DFT results

With r2SCAN+rVV10, we obtain for the reaction Si-N + HF → Si-F + H-N of one molecule with one Si-N bond in hydrogenated amorphous silicon carbonitride (a-SiCN:H, 39 at.% H, Si36N22C28H54 cell) (at one 1.79 Å bond selected for low product energy, attacked Si coordinated by 4 N, leaving N by 3 Si, Si–N–Si angles of 112° and 127° to the breaking bond) (remark: the glass is a bond-switching model; the molecule splits at another bond first) a zero-point correction to the reaction energy (from the free gas and the empty glass) of 0.13 eV.
With ωB97X-D3(BJ), we obtain for gaseous Mg(NEtMe)(OH)⁺ (doublet, cation of: (ethylmethylamido)(hydroxo)magnesium) a Mg-N distance of 2.050 Å, a Mg-O distance of 1.730 Å and a N-Mg-O angle of 174 degrees.
Calculations on the reaction SiClF3* → SiF3* + Cl* on Si-terminated tetragonal MoSi2(112) with optB88-vdW//rev-vdW-DF2 (remark: the same calculation in rev-vdW-DF2 missed its lab check) yield an activation barrier from the adsorbed reactant of 0.57 eV and an energy of the transition state relative to the gas-phase reactant of 0.21 eV.
With transition-state theory on optB88-vdW//r2SCAN+rVV10, we obtain for the reaction O-H* + Ru(cymene)(chd) → O-Ru(cymene)(chd·H)* (Ru(cymene)(chd) = (1,3-cyclohexadiene)(p-cymene)ruthenium) at a full inhibitor layer of bis(dimethylamino)dimethylsilane (bound by SiMe2(NMe2)2 + H* → SiC4H12N* + C2H7N; 2.1 per nm²), less one molecule per cell, on OH-terminated amorphous SiO2 (4.1 OH nm⁻²) (1.45 nm² slab cell, gas phase at 10 Pa) (remark: not checked against measurements; one patch of a glass that a learned potential made; the product can fall back, so it assumes a further step that takes 1 s; the reference layer relaxed to a lower form; the slab has a lower form; with estimated vibrations) a log10 of the net rate per site in s⁻¹, ignoring competing reactions (150 °C) of -9.4, a log10 of the net rate per site in s⁻¹, ignoring competing reactions (250 °C) of -10.7 and a log10 of the net rate per site in s⁻¹, ignoring competing reactions (350 °C) of -11.6.
With RPBE, we obtain for S_Si substitutional defect at the coincidence-site interface of tetragonal-phase MoSi2(110) and N-terminated TiN(111) (area per solute 0.71 nm², supercell with 4:9 surface cells, rotation angle 0.1°, in-plane strains in TiN of 0.9% and 0.6%) (remark: not checked against measurements; an idealized interface, with no sites tried inside the TiN) a segregation energy from a substitutional site in bulk MoSi2 (negative if bound) (most stable site) of -1.65 eV.
With DFT-r2SCAN, we obtain for an O atom (neighbours Zn at 2.04 Å (which has 4 O), In at 2.11 Å (5 O), In at 2.15 Å (6 O), In at 2.20 Å (5 O)) in low-density non-crystalline InGaZnO4 (mass density 4.75 g/cm³) (non-defective cell, melt-quench realization 5) (remark: not checked against measurements; a learned potential made the glass) an initial-state O 1s binding-energy shift (relative to its element's mean in the defect-free film) of 0.00 eV.
Calculations on one NH3 molecule in hydrogenated amorphous silicon carbonitride (a-SiCN:H, 21 at.% H, Si46N32C26H28 cell) (at the bottleneck of one cell, ring of 8 Si, 3 C and 5 N atoms, centered 1.33 Å from the nearest atom of the unperturbed glass, shortest contact H–H 1.70 Å) with r2SCAN+rVV10 (remark: the glass is a bond-switching model; bonds of the glass change; for the intact gas, which may also react with the glass; counted from a lower form of the glass; a lower path may be missing) yield a length of the hop over the barrier of 2.5 Å, a largest net move of an atom of the glass in the hop over the barrier of 1.1 Å, a barrier of that single hop from its shallower side (at coarser settings) of 0.66 eV and a barrier of that single hop from its deeper side (at coarser settings) of 1.56 eV.
Calculations on the reaction Si-O + HCl → Si-Cl + H-O of one molecule with one Si-O bond in phosphosilicate glass (PSG) with P:Si = 1:8 (Si32P4O74 model) (for one 1.62 Å bond taken as typical, leaving O linking 2 Si at 141°, attacked Si 4-fold coordinated by O, before uptake of the gas molecule) with r2SCAN+rVV10 (remark: the glass is a bond-switching model) yield a Bader charge of the attacked Si of 3.26 e and a Bader charge of the leaving O of -1.63 e.
Calculations on a K substitutional on Al in α-Al2O3 (charge state -2, off-center K, free-carrier scattering neglected, defect concentration 1×10²⁰ cm⁻³, directionally averaged) with PBEsol (partly with r2SCAN force constants) + T-matrix and Boltzmann transport (remark: the same calculation in r2SCAN missed its lab check on dopants that give free carriers; the defect's scattering is probably a little low) yield a lattice thermal conductivity at 200 K of 45.6 W/(m K), a lattice thermal conductivity at 400 K of 20.4 W/(m K) and a lattice thermal conductivity at 600 K of 13.9 W/(m K).
Calculations on a single gas-phase pair of neutral Be and Ag atoms (Φ = V/VC, with VC the bare-nucleus Coulomb repulsion, lowest electronic state found) with scalar-relativistic r2SCAN (remark: not checked against measurements) yield a screening function (1.5 Å apart) of 0.00121, a screening function (1.6 Å apart) of 0.000445, a screening function (1.8 Å apart) of -0.000539 and a screening function (2 Å apart) of -0.00103.
With rev-vdW-DF2, we obtain for a stack of α-In2Se3-type In2S3 (fourfold side down), α-In2Se3-type In2S3 (fourfold side up) and α-In2Se3-type In2S3 (fourfold side up) (bottom to top) in AbBcA BaCcB CbAaC stacking (stacking sequence read from the bottom up, capital letters denote anions) (remark: not checked against measurements; rough, as the gap is nearly or fully closed) a spacing between the facing atomic planes of layers 1 and 2 (from the bottom) of 2.871 Å and a spacing between the facing atomic planes of layers 2 and 3 (from the bottom) of 2.969 Å.
With DFT-r2SCAN, we obtain for an O atom (bonded to 1 Ga and 2 Zn at 1.84 to 1.97 Å) in amorphous 1:1:2 indium-gallium-zinc oxide (non-defective cell, melt-quench realization 3) (remark: such values missed their lab check; a learned potential made the glass) a quadrupole coupling C_Q of ¹⁷O of 6.21 MHz and a field-gradient asymmetry η of 0.21.